compound; space group; theory; calculated smallest direct gap [eV]
Cd5ZnS5Se; P2, no. 3; HSE06@PBE; 1.952